{"formula": "V2HfN", "sg": "P4/nmm, No. 129", "xc": "PET-OMAD-S (machine-learned potential)", "E_form [eV/atom]": -0.97}
{"formula": "WMn4", "sg": "I4/m", "xc": "BEEF-vdW", "remark": "doubtful: it includes the strain energy of another functional's geometry", "E_form [eV/atom]": 0.12}
{"formula": "HfSc2Mg2", "sg": "I4/mmm, No. 139", "xc": "DFT (PBEsol)", "E_form [eV/atom]": -0.04}
{"formula": "Zr3TaSn2", "sg": "P-3m1", "xc": "WC", "remark": "doubtful: it includes the strain energy of another functional's geometry", "E_form [eV/atom]": -0.39}
{"formula": "Al2CoSr", "sg": "P21/m, No. 11", "xc": "OFR2", "remark": "doubtful: it includes the strain energy of another functional's geometry", "E_form [eV/atom]": -0.30}
{"formula": "MoRuCoSi3", "sg": "Pmm2", "xc": "r2SCAN meta-GGA", "E_form [eV/atom]": -0.28}
{"formula": "YSeCl", "sg": "Pmmn, No. 59", "xc": "rev-vdW-DF2", "E_form [eV/atom]": -2.17}
{"formula": "Bi4Ag3La3", "sg": "I-43d, No. 220", "xc": "r2SCAN meta-GGA", "E_form [eV/atom]": -0.76}